DFT results

## short-circuited metal-insulator-metal stack (metal: Al(111), insulator: wurtzite Al<sub>0.67</sub>Sc<sub>0.33</sub>N(0001)), 8 cation planes thick, ordered alloy with zigzag chains of the rarer cation, fcc Al strained to fit the film, abrupt single-domain model, with 2/3 N added for each outermost cation at its top interface
PBEsol on r2SCAN+rVV10 geometries results
remark: not checked against measurements; an electrode reconstructed
difference in electron barrier height averaged over both contacts (upward minus downward polarisation): -0.03 eV
[E(P↑) − E(P↓)]/A: -0.16 J/m2

## the gas-phase reaction Li(NEtMe) → Li + NEtMe
PBE0-D3(BJ) results
remark: not checked against measurements
ΔH<sub>diss</sub>(298 K) of the bond: 225.0 kJ/mol
ΔS(298 K, 1 bar) for the reaction: 125 J/(mol K)

## amorphous In-Ga-Zn oxide (In:Ga:Zn = 1:4:1), O atom (bonded to 1 In, 2 Ga and 1 Zn at 2.00 to 2.25 Å), defect-free, quenched sample 2
r2SCAN with semicore states results
remark: such values missed their lab check; a learned potential made the glass
C_Q(¹⁷O): -4.18 MHz

## an O vacancy near the interface of amorphous SiO2 on amorphous InGaZnO4, 5.9 Å into the amorphous SiO2 from interface 2, total charge 0, reaction: Si-Si + H2 → Si-H + H-Si
DFT-r2SCAN results
remark: one path at one site in one model; may include a change elsewhere in the stack; not checked against measurements
forward activation energy: 2.49 eV
activation energy of the reverse reaction: 2.03 eV
energy of reaction (final minus initial state): 0.46 eV

## the reaction Ru(acac)3* → Ru(acac)2* + acac* on Ru(0001) precovered with 5.0 H per nm², 1.59 nm² cell, acac: acetylacetonate
rev-vdW-DF2 results
remark: this method missed its lab check on clean surfaces' barriers; the search may have missed a lower arrangement of the layer; DFT didn't follow the whole path
reaction barrier measured from the adsorbed reactant: 0.23 eV

## monoclinic hafnium oxide (P2<sub>1</sub>/c), oxygen self-interstitial adjacent to an interstitial hydrogen atom (O<sub>i</sub>–H<sub>i</sub>), ground-state configuration in each charge state
DFT-HSE06 results
remark: not checked against measurements
relaxation volume (charge state +1, electron reservoir at the VBM): 3.5 Å³
trace of the relaxation volume tensor for q = +1, E<sub>F</sub> at the CBM: 3.6 Å³
change in formation energy per unit tensile biaxial strain in the (001) plane for charge state +1 with the Fermi level at the valence band maximum: -50 meV/%
dE_f/dε (uniaxial stress ∥ [100], tensile ε > 0, q = +1, E<sub>F</sub> = E<sub>VBM</sub>): 25 meV/%

## underdense amorphous InGaZnO<sub>4</sub> of density 5.53 g/cm³, Zn atom (bonded to 4 O; to 5 O without the defect; 3.61 Å from the defect) at interstitial H (charge -1; as a hydroxyl; nearest metals Ga at 2.4 Å, In at 2.6 Å, In at 2.8 Å, Ga at 2.8 Å and In at 2.8 Å)
DFT-r2SCAN results
remark: such values missed their lab check; a learned potential made the glass; the structure isn't a minimum in HSE06; metals trap two of the electrons, and in HSE06 such forms are almost never as stable as charge +1; includes a lasting rearrangement of the glass
zinc-67 quadrupolar coupling C_Q: 12.4 MHz
quadrupolar asymmetry: 0.82

## gaseous GeH3F, name: fluorogermane
PBE0-D3(BJ)//ωB97X-D3(BJ) results
remark: not checked against measurements
adiabatic IE with rearrangement upon ionization: 10.07 eV

## gaseous Mo(acac)3, acac: acetylacetonate
ωB97M-V//PBE0-D3(BJ) results
energy of the broken-symmetry doublet relative to the quartet: 63.4 kJ/mol

## gas-phase dissociation SiMe(OEt)3 → Si(OEt)3 + CH3
ωB97M-V//ωB97X-D3(BJ) results
remark: not checked against measurements
bond dissociation energy D_0: 4.24 eV

## a-SiO<sub>2</sub> (4.1 OH/nm²), reaction O-[C3H9Si]* + RuCpEt(CO)2 → O-Ru(C5H5)(CO)2* + [C3H9Si]Et (RuCpEt(CO)2 = dicarbonyl(cyclopentadienyl)(ethyl)ruthenium) at a full inhibitor layer of (dimethylamino)trimethylsilane (bound by SiMe3(NMe2) + H* → SiC3H9* + C2H7N; 2.8 per nm²), A = 1.45 nm², P = 10 Pa
transition-state theory on optB88-vdW//r2SCAN+rVV10 results
remark: not checked against measurements; from a constrained structure, not a true saddle; one patch of a glass that a learned potential made; the slab has a lower form; with estimated vibrations
log10 k<sub>fwd</sub> (k<sub>fwd</sub> in s⁻¹, adsorbed reactant) at 250 °C: -25.3

## the reactant complex of the gas-phase insertion NbH3Cp2 + SiH2 → NbH2(SiH3)Cp2, singlet
ωB97X-D3(BJ) results
interatomic distance R(Nb-H) for the bond cleaved during the reaction: 1.83 Å
Nb-H Mayer bond order (bond broken by the reaction): 0.55
Nb–Si distance (bond formed in the reaction): 3.11 Å
Nb-Si Mayer bond order (bond formed by the reaction): 0.48
Si–H distance (bond formed in the reaction): 1.73 Å
Si-H Mayer bond order (bond formed by the reaction): 0.39

## zincblende boron phosphide, arsenic incorporated on the boron sublattice (As<sub>B</sub>), neutral charge state, defect density 1×10²⁰ cm⁻³
PBEsol (partly with r2SCAN force constants) + T-matrix and Boltzmann transport results
remark: the same calculation in r2SCAN missed its lab check; rough, as its electronic state depends on the k-points
lattice thermal conductivity κ<sub>L</sub> at 200 K: 205 W/m-K
lattice thermal conductivity κ<sub>L</sub> at 400 K: 111 W/m-K
lattice thermal conductivity κ<sub>L</sub> at 600 K: 82.4 W/m-K

## gas-phase reaction SbCl2(NHtBu) → SbCl2 + NHtBu
PBE0-D3(BJ) results
remark: not checked against measurements
ΔH<sub>diss</sub>(298 K) of the bond: 255.9 kJ/mol
ΔS(298 K, 1 bar) for the reaction: 189 J/(mol K)

## the gas-phase ion-pair formation e⁻ + OsCl4 → OsCl3⁺ + Cl⁻ + e⁻
r2SCAN-D4//ωB97X-D3(BJ) results
remark: not checked against measurements; a ground state's spin is unsure
0 K thermochemical limit for the reaction: 8.02 eV

## electron-impact dissociative attachment of Si(O)H(OH) gas forming SiO(OH) and H⁻
r2SCAN-D4//ωB97X-D3(BJ) results
remark: not checked against measurements
0 K thermochemical limit for the reaction: 2.87 eV

## gaseous Mo(CO)4(PH3)⁺, doublet, cation of: tetracarbonyl(phosphine)molybdenum
ωB97X-D3(BJ) results
minimum Mo–C distance between central atom and ligand: 2.000 Å
longest Mo–C distance from the central atom to a ligand: 2.103 Å
d(Mo–P): 2.512 Å
smallest carbon–molybdenum–carbon angle: 86 °
∠(C–Mo–C)_max: 178 °
minimum bond angle θ(C–Mo–P): 88 °

## ZrO<sub>2</sub>(-111) (monoclinic, hydroxylated, 4.5 bridging OH/nm²), band of the O-H stretch of OH bonded to Hf and Zr (one mode per cell) at the reacting site after the step O-H* + HfCl4 → O-HfCl3* + HCl, 1.3 nm² surface cell
DFT-PBEsol results
remark: such values missed their lab check in r2SCAN+rVV10; the product may have lower forms
harmonic frequency: 3676 cm^-1

## cyclo[C(O)CCHCH<sub>2</sub>CCHCHCH<sub>2</sub>](ads) on Rh(211)
optB88-vdW//rev-vdW-DF2 results
remark: the same calculation in rev-vdW-DF2 missed its lab check
ΔE<sub>f</sub> (vs. H<sub>2</sub>O(g), CH<sub>4</sub>(g), H<sub>2</sub>(g)): 7.94 eV

## clean Si(001)-2×1, strained by +3.0% in its plane, reaction Ga (adatom) + Si (top layer) → Ga (top layer) + Si (adatom) (incorporation of an adatom), 2.51 nm² cell
HSE06-D3(BJ)//r2SCAN+rVV10 results
remark: not checked against measurements; a bare dimer is flat rather than buckled in some state; includes a rearrangement of the surface; on this stretched face a flat dimer may be lower
incorporation energy (negative if favourable): 0.03 eV

## the reaction C2H5* → CH3CH* + H* on Ni-terminated δ-Ni2Si(100) (axes b < a < c)
rev-vdW-DF2 results
remark: this method missed its lab check
reaction barrier measured from the adsorbed reactant: 0.67 eV

## the reaction ring-C6* → chain-C6* on Ir(211), chain-C6: a chain of bare carbon atoms, ring-C6: a ring of bare carbon atoms
harmonic transition-state theory on RPBE//rev-vdW-DF2 results
log10 of the forward rate constant in s⁻¹ at 200 °C: 5.5
log10 of the forward rate constant in s⁻¹ at 300 °C: 6.9
log10 of the forward rate constant in s⁻¹ at 400 °C: 7.8
log₁₀ of the backward rate constant k<sub>b</sub> (s⁻¹) at 300 °C: -4.3

## ordered Hf<sub>0.5</sub>Zr<sub>0.5</sub>O<sub>2</sub> (Pc), magnesium incorporated on the hafnium sublattice (Mg<sub>Hf</sub>), net magnetization 1 μB (q = -1), 0 μB (q = -2)
HISS results
remark: one charge is never the lowest (negative U); such barriers missed their lab check, and real ones can be far lower
classical barrier for electron capture at charge state -1 (configuration-coordinate diagram): 2.01 eV
Marcus electron-capture barrier, q = -1: 1.74 eV

## Li + Si system (two neutral atoms in free space), state: lowest found, ratio: interaction energy / unscreened nuclear repulsion energy
scalar-relativistic r2SCAN results
remark: not checked against measurements
V(r)/[Z₁Z₂e²/(4πε₀r)] at a separation of 0.25 Å: 0.288
V(r)/[Z₁Z₂e²/(4πε₀r)] at a separation of 0.3 Å: 0.248
V(r)/[Z₁Z₂e²/(4πε₀r)] at a separation of 0.35 Å: 0.214
V(r)/[Z₁Z₂e²/(4πε₀r)] at a separation of 0.4 Å: 0.183
V(r)/[Z₁Z₂e²/(4πε₀r)] at a separation of 0.45 Å: 0.154
V(r)/[Z₁Z₂e²/(4πε₀r)] at a separation of 0.5 Å: 0.129